Within PET-OMat-S (machine-learned potential), Sr2TeSeV4O16 (C2/m) is found to have a highest Γ-point phonon frequency of the simulation cell of 939.8 cm^-1.
A (110) film of ScAuAg (about 7 Å thick) was studied in DFT-r2SCAN, where its D(E) averaged from about 0.2 eV below to about 0.2 eV above E_F equals 0.648 states/eV per atom.
A neutral O vacancy (site 2 of 6) in Ca2AgTeO6 (P1) (30-atom cell) was studied in HSEsol+SOC, where its D(E) averaged from about 0.4 eV below to about 0.4 eV above E_F equals 0.102 states/eV per atom.
Within DFT-PBEsol, a neutral S vacancy (site 3 of 3) in Pb7S5Se2 (I4/mmm) (relative to the pure elements, supercell of 28 atoms) is found to have a defect formation enthalpy ΔH_f of 2.12 eV.
Within DFT-PBEsol, a Br-for-S substitution (next to 2 Te and 1 Zr) in a sheet of ZrTeS4 (1 out of 48) is found to have an E_vac − E_F of 4.76 eV.
A Bi-for-S substitution (site 2 of 2) in 4H-zinc(II) sulfide (1 out of 16) was studied in r2SCAN+rVV10 (remark: doubtful: it includes the strain energy of another functional's geometry), where its substitution energy equals 4.08 eV.
the (0001) Sn3Co2 surface (P63/mmc) (film thickness 18.9 Å) was studied in HISS, where its calculated band gap E_g equals 0.00 eV.
A neutral Te-on-Si antisite in Mn3Si2Te6 (P-31c) (44-atom cell) was studied in DFT-r2SCAN (remark: not the ground state), where its mean radial shift ⟨Δr⟩ of the defect's first neighbours (negative if inward) equals 0.302 Å and its max. displacement of host atoms equals 0.485 Å.
Within r2SCAN+SOC, the (10-10) Ga3PdLa3Ge2 surface (P-62m) (film thickness 12.5 Å) is found to have a calculated band gap E_g of 0.00 eV.
Within DFT-r2SCAN, the (11-20) ZnCd3S3Te surface (R3m) (film thickness 4.1 Å) is found to have a conduction band minimum below the vacuum level of 4.33 eV.
Within M08-SO, Sr3SiN3 (R-3) is found to have a calculated band gap E_g of 2.07 eV.
Within SOGGA, Mo substituting for Hf in Sc4Hf3TaN8 (R-3m) (1 in 6) is found to have a D(E) averaged from about 0.4 eV below to about 0.4 eV above E_F of 0.270 states/eV per atom.
In the lab, Zr5ZnSb3 (P63/mcm) shows a = 8.607, c = 5.836 Å (Mn5Si3 type, Zn-filled). Within DFT-r2SCAN, Zr5ZnSb3 (P63/mcm) is found to have a lattice constant a of 8.638 Å and a lattice constant c of 5.850 Å.
Within r2SCAN+rVV10, Cr substituting for W in WRh3 (P63/mmc) (1 in 6) is found to have a D(E) averaged from about 0.4 eV below to about 0.4 eV above E_F of 0.751 states/eV per atom, a spin polarisation of the electronic states near the Fermi level of 14.72 %, a net spin magnetic moment per cell of 2.006 μB and a maximum spin magnetic moment on a single atom of 2.841 μB.
Within rVV10, a neutral Se vacancy (site 4 of 5) in Sn4ZrSe10 (P-3m1) (relative to the pure elements, supercell of 45 atoms) is found to have a defect formation enthalpy ΔH_f of 0.88 eV.
Within DFT-PBEsol, a Te-for-I substitution (site 1 of 2) in SnSrNa2I6 (R3) (1 out of 18) is found to have a net spin magnetic moment per cell of 1 μB and a maximum spin magnetic moment on a single atom of 0.247 μB.